At the r²SCAN level, niobium (Nb) (No. 229) (remark: not checked against measurements) shows a bulk ballistic G/A along [001] (T = 300 K) of 1.91 ×10¹⁵ S/m².